Simulation summary

compound & case & functional & remark & net Bader charge of the gallium atom in the ground state [e] & Bader charge on Ga in the core-hole state, including the charge of the hole [e] \\
\hline
bare GaAs (110) substrate & surface Ga atom (bonded to 3 As, and to Si of the adsorbate; 0.2 Å below the adsorbate-free surface's top heavy atom) beside the adsorbed product of the step Si2Cl6 → SiCl3* + SiCl3* (SiCl3 = trichlorosilyl), 0.74 nm⁻² coverage & r2SCAN on r2SCAN+rVV10 geometries & the product may have lower forms & 0.61 & 0.47 \\
bare GaN (10-10) substrate & surface Ga atom (bonded to 3 N, and to Cl of the adsorbate; level with the adsorbate-free surface's top heavy atom; one of 2 alike) beside intact adsorbed HfCl4, 1.01 nm⁻² coverage & r2SCAN on r2SCAN+rVV10 geometries & - & 1.58 & 1.87 \\